Simulation summary

compound  space group  theory  atomic volume [Å³/atom]
hexagonal Ba2RhNbO6  No. 194  r2SCAN meta-GGA  13.7
rhombohedral Sr3Bi2Te2S4  No. 166  r²SCAN+rVV10  29.5
C5H4N2O5Sr  P21/c  r²SCAN+rVV10  9.7
SrCa2InN  P4/mmm  r²SCAN+rVV10  25.5